Calculated properties

Within rev-vdW-DF2//r2SCAN+rVV10, the etch step *AlF2 + *F → AlF3(g) (the Al is an adatom, and takes F from the terrace) on RuAl(110) with 4.0 F per nm² on its terrace (1.00 nm² cell) (remark: not checked against measurements; its electronic state is in doubt; r2SCAN+rVV10's magnetism here may be an artefact) is found to have a reaction energy (to the separated products) of 1.30 eV, a reaction energy (to the adsorbed products, before desorption) of -0.28 eV, a desorption energy of the gaseous product of 1.58 eV, a reaction energy (to the adsorbed product in its lowest form found) of -0.31 eV and a desorption energy of the gaseous product (from its lowest adsorbed form found) of 1.61 eV.
Within RPBE//r2SCAN+rVV10, the etch step *RuO + *O → RuO2(g) (the Ru is an adatom, and takes O from the terrace) on Ru(0001) with 8.9 O/nm² on the terrace (simulation cell with a 1.01 nm² cross-section parallel to the surface) (remark: not checked against measurements; a structure isn't fully relaxed; its electronic state is in doubt; the open-shell product is less sure) is found to have a reaction energy (to the separated products) of 2.42 eV, a desorption energy of the gaseous product of 2.71 eV and a desorption energy of the gaseous product (from its lowest adsorbed form found) of 2.99 eV.
Within optB88-vdW//rev-vdW-DF2, OCHNCHO(a) → CHNCHO(a) + O(a) on the Cu(111) facet (remark: not checked against measurements) is found to have a reaction energy (each species adsorbed separately) of 1.93 eV.
The reaction CH3* + H* → CH4(g) (recombinative desorption) at the two atoms of one dimer (Ge-CH3 and Ge-H) on otherwise H-covered Ge(001) with a (2×1) reconstruction (cell cross-section 2.56 nm² parallel to the surface) was studied in HSE06-D3(BJ)//r2SCAN+rVV10 (remark: not checked against measurements), where its reaction energy (to the separated products) equals 1.05 eV, its reaction energy (to the adsorbed products, before desorption) equals 0.85 eV and its desorption energy of the gaseous product equals 0.21 eV.
Within optB88-vdW//r2SCAN+rVV10, the reaction Si(OH)(OtBu)3 → Si(OtBu)3* + OH* (Si(OH)(OtBu)3 = tris(tert-butoxy)(hydroxy)silane) on clean (110) surface of molybdenum (cell footprint 1.12 nm²) (remark: not checked against measurements) is found to have a reaction energy (from the separated reactants to the adsorbed products, with the surface annealed) of -2.53 eV.
BHF(a) → BF(a) + H(a) on the Pt(111) facet was studied in rev-vdW-DF2 (remark: not checked against measurements), where its reaction energy (each species adsorbed separately) equals -1.42 eV.
the reaction WOI* → WI* + O* on Si-terminated tetragonal WSi2(112) was studied in RPBE//rev-vdW-DF2 (remark: this method puts whole depositions too far uphill; the surface itself rearranges), where its reaction energy (each species adsorbed separately) equals 0.06 eV.
Within r2SCAN+rVV10, the etch step Cl2(g) → 2 Cl (each on 1 Ni) (Cl2 breaking its Cl-Cl bond) on unpassivated NiO(100) surface (simulation cell with a 1.38 nm² cross-section parallel to the surface) (remark: not checked against measurements; no Hubbard U) is found to have a reaction energy (from the separated reactants to the product) of -1.74 eV.
Within r2SCAN+rVV10//rev-vdW-DF2, the elementary step SiHBr₂* → SiHBr* + Br* on the Si-terminated (210) surface of TiSi (cell with b < c < a) (remark: not checked against measurements) is found to have a reaction energy (each species adsorbed separately) of -0.05 eV.
Within rev-vdW-DF2, the reaction Al(CH3CH(CH2)CH3)2* + Ti(N(CH3)2)2Cl2* → Al(CH3CH(CH2)CH3)2Cl* + Ti(N(CH3)2)2Cl* on Al-terminated γ-TiAl(110) (remark: this method puts whole depositions too far uphill) is found to have a reaction energy (each species adsorbed separately) of 0.10 eV.
Within RPBE//rev-vdW-DF2, the reaction RhH(PF3)3* → Rh(PF3)3* + H* on Si-terminated MnP-type RhSi(011) (axes b < a < c) (remark: this method puts whole depositions too far uphill) is found to have a reaction energy (each species adsorbed separately) of -0.42 eV.
Within rev-vdW-DF2//r2SCAN+rVV10, the reaction N-H* + SiH2I2 → N-SiH2I* + HI on a-Si₃N₄ surface bearing 4.3 NH₂ groups and 4.3 NH groups per nm² (cell footprint 1.16 nm²) (remark: not checked against measurements; its edge-sharing tetrahedra may be unusually reactive; one patch of a glass that a learned potential made; the adsorbed by-product has given its proton to another atom; the slab has a lower form) is found to have a reaction energy (from the separated reactants to the adsorbed products) of -1.38 eV and a desorption energy of the gaseous product of 1.13 eV.
Within optB88-vdW//rev-vdW-DF2, the reaction CHCCH* → CHCC* + H* on N-terminated ε-TaN(10-11) (remark: not checked against measurements) is found to have a reaction energy (each species adsorbed separately) of -0.32 eV.
dissociation of adsorbed SiCl₃CH₂CHCH₂ into SiCl₂CH₂CHCH₂* and Cl* on Si-terminated NiSi₂(111) was studied in optB88-vdW//rev-vdW-DF2 (remark: not checked against measurements), where its reaction energy (each species adsorbed separately) equals -0.86 eV.
The reaction O-[C2H6ClSi]* + Hf(NMe2)4 → O-Hf(NMe2)3* + [C2H6ClSi]NMe2 (Hf(NMe2)4 = tetrakis(dimethylamido)hafnium) at a full inhibitor layer of dichlorodimethylsilane (bound by SiMe2Cl2 + H* → SiC2H6Cl* + HCl; 2.8 per nm²) on amorphous SiO₂ surface bearing 4.1 OH groups per nm² (cell footprint 1.45 nm²) was studied in rev-vdW-DF2//r2SCAN+rVV10 (remark: not checked against measurements; one patch of a glass that a learned potential made; the slab has a lower form), where its reaction energy (from the separated reactants to the adsorbed products) equals 0.73 eV and its reaction energy (from the separated reactants to the separated products) equals -0.50 eV.
Within r2SCAN+rVV10, the reaction [CH3O3S]* + HfCp(NMe2)3 → NMe2* + [CH3O3S]Hf(C5H5)(NMe2)2* (HfCp(NMe2)3 = (cyclopentadienyl)tris(dimethylamido)hafnium) at a full inhibitor layer of methanesulfonic acid (bound by MeSO3H + OH* → CH3SO3* + H2O; 4.2 per nm²) on amorphous HfO2 with 6.7 OH per nm² (1.19 nm² cell) (remark: not checked against measurements; in the adsorbed product the ligand only bridges to the surface; one patch of a glass that a learned potential made; other bonds change too) is found to have a reaction energy (from the separated reactants to the adsorbed products) of -0.30 eV.
The etch step (*Si)2(*SiH)SiH + F2(g) → (*Si)2SiHF + *SiHF (F2 breaking the Si-Si dimer bond) on Si(100)-(2×1), with one H on each dimer atom (1.18 nm² cell) was studied in rev-vdW-DF2//r2SCAN+rVV10 (remark: not checked against measurements), where its reaction energy (from the separated reactants to the product) equals -7.50 eV and its reaction energy (from the separated reactants to the product, at the best site found) equals -7.57 eV.
The reaction O-H* + Ge2H6 → O-GeH2(GeH3)* + H2 on amorphous Si₂N₂O functionalized with NH₂ at 1.7/nm², OH at 3.4/nm² and NH at 3.4/nm² (cell footprint 1.18 nm²) was studied in r2SCAN+rVV10 (remark: not checked against measurements; its edge-sharing tetrahedra may be unusually reactive; one patch of a glass that a learned potential made; the slab has a lower form), where its reaction energy (from the separated reactants to the adsorbed products) equals -0.30 eV, its reaction energy (from the separated reactants to the separated products) equals -0.25 eV, its reaction energy (from the separated reactants to the separated products, with the surface annealed) equals -0.36 eV and its desorption energy of the gaseous product equals 0.05 eV.
the reaction CH3OH* → CH3* + OH* on Si-terminated NbSi2(10-12) was studied in RPBE//rev-vdW-DF2 (remark: not checked against measurements), where its reaction energy (each species adsorbed separately) equals -1.70 eV.
cyclo[C(CH₃)(SiI)CHCHCHCH]* decomposition to adsorbed methylcyclopentadienyl and SiI* over Si-terminated PtSi(011) (indexed with b < a < c) was studied in rev-vdW-DF2 (remark: not checked against measurements), where its reaction energy (each species adsorbed separately) equals -0.02 eV.
Within optB88-vdW//rev-vdW-DF2, CNH(a) → CN(a) + H(a) on the Ni(111) facet (remark: not checked against measurements) is found to have a reaction energy (each species adsorbed separately) of 0.05 eV.
the surface reaction AlH(Me-amd)(ads) → AlH(ads) + Me-amd(ads) on Al/Ni-terminated NiAl(110) (Me-amd: N,N'-dimethylacetamidinate) was studied in rev-vdW-DF2 (remark: this method puts whole depositions too far uphill), where its reaction energy (each species adsorbed separately) equals 0.66 eV.
Within RPBE//rev-vdW-DF2, the MoSi₂(10-11) surface reaction SiClF₃* → SiClF₂* + F* (hexagonal crystal structure, Si-terminated slab) (remark: not checked against measurements) is found to have a reaction energy (each species adsorbed separately) of 0.12 eV.
Within r2SCAN+rVV10, the reaction MoO2Cl2 → MoOCl2* + O* at a full inhibitor layer of ethanol (bound by EtOH → C2H5O* + ½ H2; 5.4 per nm²), less one molecule per cell, on clean (0001) surface of cobalt (cell footprint 1.47 nm²) (remark: not checked against measurements; the reference layer relaxed to a lower form) is found to have a reaction energy (from the separated reactants to the adsorbed products) of -1.39 eV.
the reaction Zn(C2H5)* + IrCl3* → Zn(C2H5)Cl* + IrCl2* on Ir(111) was studied in r2SCAN+rVV10//rev-vdW-DF2 (remark: this method puts whole depositions too far uphill; a bond is so stretched that an adsorbate may be little more than its pieces), where its reaction energy (each species adsorbed separately) equals -0.07 eV.
the surface reaction SiCl₃I_ads → SiCl₃_ads + I_ads on NiSi(111), Ni/Si termination was studied in RPBE//rev-vdW-DF2 (remark: not checked against measurements), where its reaction energy (each species adsorbed separately) equals -1.45 eV.
Within optB88-vdW//rev-vdW-DF2, the reaction AlH(CH3)Br* → AlHBr* + CH3* on Al-terminated Al3Ti(110) (remark: this method puts whole depositions too far uphill) is found to have a reaction energy (each species adsorbed separately) of 0.44 eV.
the reaction Co(iPr-amd)* → Co(CH3CH(CH2)NC(CH3)NCH(CH3)CH3)* + H* on Al/Co-terminated CoAl(110) (iPr-amd: N,N'-diisopropylacetamidinate) was studied in rev-vdW-DF2 (remark: this method puts whole depositions too far uphill; the program warned about an electronic state), where its reaction energy (each species adsorbed separately) equals -0.32 eV.
The reaction Si-C + HF → Si-F + H-C of one molecule with one Si-C bond in a-SiC:H with 42 at.% H (modeled as Si₄₀C₄₄H₆₀) (for a representative 1.95 Å bond between the Si under attack (bound to 1 H, 3 C) and the leaving-group C (bound to 4 Si, at 108°, 109° and 110° to the bond)) was studied in PBE0-D3(BJ) on r2SCAN+rVV10 geometries (remark: the same calculation in r2SCAN+rVV10 missed its lab check on reaction energies; the glass is a bond-switching model), where its reaction energy (from the free gas and the empty glass, negative if favourable) equals -0.61 eV.
Within r2SCAN+rVV10//rev-vdW-DF2, the reaction SiCl3* → SiCl2* + Cl* on Si-terminated Mo3Si(110) (remark: not checked against measurements) is found to have a reaction energy (each species adsorbed separately) of 0.09 eV.
the cleavage of adsorbed SiCl₂CH₃ into adsorbed SiClCH₃ and one Cl adatom on the Si-terminated (021) face of TiSi₂ in the C49 structure (lattice constants ordered a < c < b) was studied in r2SCAN+rVV10//rev-vdW-DF2 (remark: not checked against measurements), where its reaction energy (each species adsorbed separately) equals -0.57 eV.
Within PBE0-D3(BJ) on r2SCAN+rVV10 geometries, the reaction Si-Si + HF → Si-F + H-Si of one molecule with one Si-Si bond in amorphous SiOₓ with x = 1.75 (modelled as Si40O70) (lowest found in a search over such bonds) (remark: the same calculation in r2SCAN+rVV10 missed its lab check on reaction energies; the glass is a bond-switching model) is found to have a reaction energy (from the free gas and the empty glass, negative if favourable) of -1.74 eV.